First-principles data

B2GP-PLYP-D3(BJ)//ωB97X-D3(BJ) run on gas-phase dissociative attachment (e + Si(SH)4 → SH + Si(SH)3⁻) (remark: not checked against measurements) finished: thermodynamic energy threshold E_thr at 0 K = 1.43 eV
LAK on r2SCAN geometries run on a-InGaZnO (In:Ga:Zn = 3:2:1), O atom (neighbours Ga at 1.82 Å (which has 4 O), In at 2.04 Å (4 O), In at 2.18 Å (5 O); 2.54 Å from the defect) at an O vacancy holding one H (charge +1; as H on metal; the missing O was bonded to 3 In and 1 Ga; nearest metals In at 1.9 Å, In at 2.2 Å, In at 2.6 Å, Ga at 2.7 Å and In at 3.8 Å) (remark: such values missed their lab check; a learned potential made the glass) finished: ¹⁷O quadrupole coupling C_Q (eQV_zz/h) = 5.41 MHz, η (EFG) = 0.43
rev-vdW-DF2//r2SCAN+rVV10 run on Si0.5Ge0.5(100) (2×1) reconstruction with one F on each atom of the dimers, etch step F(g) → F (on its neighbour Si), with none of the surface's bonds parted (the first reaction of F• near the Ge-Si back bond of (*Si)2(*SiF)GeF), at a site where one Si atom starts bonded to Si at 2.35, Ge at 2.39, Ge at 2.40, Ge at 2.40 Å, 1.22 nm² cell (remark: not checked against measurements; its electronic state is in doubt; one random arrangement of the alloy) finished: ΔE_rxn (separated reactants → product) = -3.97 eV
r2SCAN+rVV10 run on bare W(110), reaction Hf(NEtMe)4 → C12H31HfN4* + H* (by C-H scission; Hf(NEtMe)4 = tetrakis(ethylmethylamido)hafnium) at a full inhibitor layer of butylphosphonic acid (bound by BuPO3H2 → PC4H10O3* + ½ H2; 5.4 per nm²), less one molecule per cell,, 1.48 nm² cell (remark: an unconfirmed saddle; the reference layer relaxed to a lower form) finished: TS bond length of the reacting C–H pair = 1.74 Å, TS bond length of the reacting H–W pair = 2.21 Å, TS bond length of the reacting C–W pair = 2.61 Å
r2SCAN+rVV10 run on amorphous HfO2 film surface with an areal OH density of 6.7/nm², reaction PCl3 → PCl2* + Cl*, 1.19 nm² surface unit cell (remark: this method missed its lab check on barriers; an unconfirmed saddle; one patch of a glass that a learned potential made; other bonds change too) finished: activation barrier from the adsorbed state = 0.32 eV, E_TS − E(separated reactants) = -0.47 eV
r2SCAN+rVV10//rev-vdW-DF2 run on reaction Rh(C2H4)2Cp(g) + 23/2 H2(g) → Rh(s) + 9 CH4(g) (remark: this method missed its lab check, putting depositions too far uphill) finished: ΔE_rxn (electronic) = -11.52 eV, reaction free energy at 200 °C with each gas at 1 bar = -8.21 eV, reaction free energy at 300 °C with each gas at 1 bar = -7.87 eV, reaction free energy at 400 °C with each gas at 1 bar = -7.50 eV
B3LYP-D4/C-PCM run on second transition state in the aqueous cleavage of the Sn-N bond of Sn(OH)3-NHSn(OH)3 (a cluster model of the oxidised surface of a nitride of Sn) by HF, 3 further explicit waters, etchant at 1 mol/L, a path on which the metal first binds the new group; at this point: Sn-N breaks finished: Sn(central)–N(leaving) bond length = 3.204 Å, imaginary frequency magnitude = 119 cm⁻¹
r2SCAN meta-GGA run on D022 Al3Hf, Strukturbericht D0_22 (remark: not checked against measurements) finished: Hf s-state weight in the summed PDOS at E_F = 1 %, Hf p-state weight in the summed PDOS at E_F = 1 %, Hf d-orbital share of the PDOS at E_F = 59 %, Al s-state weight in the summed PDOS at E_F = 4 %, Al p-state weight in the summed PDOS at E_F = 33 %, Al d-orbital share of the PDOS at E_F = 2 %
PBE0-D3(BJ)/SMD//B3LYP-D4 run on reaction of the HF2⁻ anion with SiH3–GeH3 (model compound for SiGe) that cleaves the Si–Ge linkage in water, 3 extra explicit H2O, [etchant] = 1 M, associative pathway (remark: this method missed its lab check) finished: Gibbs energy change ΔG for forming the prereaction complex from the separated reactants at 25 °C = 29.7 kJ mol⁻¹, Gibbs free energy change at 25 °C from the separated reactants to transition state 1 (Si-F bond-forming step) = 61.5 kJ mol⁻¹, relative Gibbs energy of intermediate 1 (adduct, 25 °C, separated reactants = 0) = 54.8 kJ mol⁻¹, G_rel of intermediate 2 after bond scission and attachment of a new group to the center (25 °C, reference: separated reactants) = 74.6 kJ mol⁻¹, Gibbs energy ΔG of transition state 3 (involving 2 hydrogen transfers) at 25 °C referenced to the reactants at infinite separation = 84.6 kJ mol⁻¹, Gibbs free energy change from the separated reactants to the product complex at 25 °C = -37.7 kJ mol⁻¹
PBEsol ΔSCF on r2SCAN+rVV10 geometries run on Mo(110), with half a layer of O in threefold hollows (2×1), C atom (bonded to 3 H and C) of intact adsorbed acetic acid, coverage 0.89 per nm² (remark: not checked against measurements) finished: C 1s CLS (reference: C bonded to 3 H and C in AcOH gas, adsorbate-free surface WF added) = -0.64 eV
CCSD(T)//ωB97X-D3(BJ) run on ionizing electron–SnF(OH)2 collision in the gas phase that yields the SnF(OH) cation, a neutral OH fragment and 2 free electrons (remark: not checked against measurements) finished: thermodynamic energy threshold E_thr at 0 K = 11.98 eV
RPBE ΔSCF on r2SCAN+rVV10 geometries run on bare Ru(0001), O atom (in CO; bonded to C; one of 2 alike) of the adsorbed product of the step W(CO)5* → W(CO)4* + CO* (earlier: W(CO)6 dissociates at its bond to CO), coverage 0.99 per nm² (remark: its lab check passed, but had no case like this; the product may have lower forms) finished: binding energy E_b of the oxygen 1s level with respect to the Fermi energy after calibration to one experimental line = 531.66 eV